| Compound | Symmetry | Case | Theory | Remark | Surface energy per unit area [J m-2] |
|---|---|---|---|---|---|
| platinum palladium silver boride (PtPdAgB) | R3m, #160 | (112̄0) surface, 4.6 Å film | r2SCAN+SOC | doubtful: it includes the strain energy of another functional's geometry | 1.48 |